Task: estimate the PET-OMat-S (machine-learned potential) result for NiGa2Se4 (I-4).
Answer: shear modulus (Hill average) 13.50 GPa, Young's modulus (Hill average) 35.67 GPa, elastic constant C11 42.61 GPa, elastic constant C12 26.33 GPa, elastic constant C13 28.43 GPa and elastic constant C33 49.42 GPa

Q: What does PBEsol give for Ba₂H₂O₂ClBr (P3m1)?
A: The shear modulus (Hill average) is 9.74 GPa, the Young's modulus (Hill average) is 26.53 GPa, the elastic constant C11 is 54.56 GPa, the elastic constant C12 is 27.02 GPa and the elastic constant C13 is 17.67 GPa.

Q: What does SevenNet-0 (machine-learned potential) give for BaCdCO₃F₂ (P6₃/m)?
A: The shear modulus (Hill average) is 19.96 GPa, the Young's modulus (Hill average) is 52.50 GPa, the elastic constant C11 is 95.44 GPa, the elastic constant C12 is 53.12 GPa, the elastic constant C13 is 23.41 GPa and the elastic constant C33 is 59.54 GPa.

Task: estimate the PET-OMat-S (machine-learned potential) result for Au₂In₃Sn (P4̄m2).
Answer: shear modulus (Hill average) 15.27 GPa, Young's modulus (Hill average) 41.21 GPa, elastic constant C11 67.49 GPa, elastic constant C12 35.80 GPa, elastic constant C13 35.46 GPa and elastic constant C33 61.33 GPa

Task: estimate the PBEsol result for MgAg₂SiSSe₃ (Cm).
Answer: shear modulus (Hill average) 15.44 GPa, Young's modulus (Hill average) 42.58 GPa, Poisson's ratio (Hill average) 0.379, longitudinal speed of sound in a polycrystal 4.097 km/s and transverse speed of sound in a polycrystal 1.809 km/s

Task: estimate the PET-OMat-S (machine-learned potential) result for CaBeSbH (P3m1).
Answer: shear modulus (Hill average) 35.59 GPa, Young's modulus (Hill average) 87.30 GPa, elastic constant C11 116.9 GPa, elastic constant C12 35.22 GPa, elastic constant C13 25.18 GPa and elastic constant C33 82.81 GPa

Task: estimate the PET-MAD-S 1.6 (machine-learned potential) result for Ca₃Zn₅O₈ (P3m1).
Answer: shear modulus (Hill average) 20.60 GPa, Young's modulus (Hill average) 58.17 GPa, elastic constant C11 152.4 GPa, elastic constant C12 92.63 GPa, elastic constant C13 89.10 GPa and elastic constant C33 147.5 GPa

Task: estimate the PET-OMat-S+D3(BJ) (machine-learned potential) result for NaHg₂AlS₄ (I4̄2m).
Answer: shear modulus (Hill average) 12.56 GPa, Young's modulus (Hill average) 34.64 GPa, elastic constant C11 70.81 GPa, elastic constant C12 49.87 GPa, elastic constant C13 43.78 GPa and elastic constant C33 44.36 GPa

Task: estimate the MACE-MPA-0 (machine-learned potential) result for TiGeTe₄ (P2₁2₁2).
Answer: shear modulus (Hill average) 13.82 GPa, Young's modulus (Hill average) 37.10 GPa, highest zone-centre vibration of the computed cell 173.6 cm⁻¹, Poisson's ratio (Hill average) 0.342, longitudinal speed of sound in a polycrystal 3.079 km/s and transverse speed of sound in a polycrystal 1.508 km/s

Task: estimate the PET-OMat-S (machine-learned potential) result for Ir₄Co (R3̄m).
Answer: shear modulus (Hill average) 188.1 GPa, Young's modulus (Hill average) 465.4 GPa, elastic constant C11 587.4 GPa, elastic constant C12 168.6 GPa, elastic constant C13 141.7 GPa and elastic constant C33 578.4 GPa

Task: estimate the SevenNet-l3i5 (machine-learned potential) result for HfZr2Ta3Mn6 (Cmmm).
Answer: shear modulus (Hill average) 23.95 GPa, Young's modulus (Hill average) 68.66 GPa, highest zone-centre vibration of the computed cell 212.7 cm⁻¹, energy of mixing from HfTaMn2 and ZrTaMn2 in the P4/mmm structure 0.853 meV/atom, Poisson's ratio (Hill average) 0.433 and longitudinal speed of sound in a polycrystal 4.306 km/s

Q: What does PET-OMat-S (machine-learned potential) give for Mg2CdSc6Ga3 (Cmmm)?
A: The shear modulus (Hill average) is 26.17 GPa, the Young's modulus (Hill average) is 68.88 GPa, the Poisson's ratio (Hill average) is 0.316, the longitudinal speed of sound in a polycrystal is 4.773 km/s, the transverse speed of sound in a polycrystal is 2.476 km/s and the elastic Debye temperature is 300.3 K.